Calculated properties

r2SCAN meta-GGA gives a freestanding 1.12-nm-thick (111)-oriented thin film of cubic Ru-Al compound RuAl [Pm-3m, no. 221] (13 atomic layers, Al-terminated on both sides, ordered Cl adlayer of 6.5 atoms/nm² on the top surface) an adsorption height of Cl relative to the highest film atom of 1.66 Å, a d_min(Cl_ads–Al) of 2.24 Å and a d_min(Cl_ads–Ru) of 2.53 Å.
r2SCAN meta-GGA gives a free-standing 0.64 nm thick (001) film of TiSi2 [Fddd] (with a the shortest axis and c the longest, 3 atomic layers, with 5.1 Cl atoms/nm² adsorbed in an ordered layer on the top face) an adsorption height of Cl relative to the highest film atom of 2.24 Å and a d_min(Cl_ads–Ti) of 2.24 Å.
r2SCAN meta-GGA predicts that a free-standing 0.67 nm thick (110) film of Rh [Fm-3m] (5 atomic layers, with 9.8 Cl atoms/nm² adsorbed in an ordered layer on the top face) (remark: magnetic here, unlike the bulk, perhaps spuriously) has an adsorption height of Cl relative to the highest film atom of 1.52 Å, a d_min(Cl_ads–Rh) of 2.43 Å and a shortest distance from adsorbed Cl to Cl of 2.69 Å.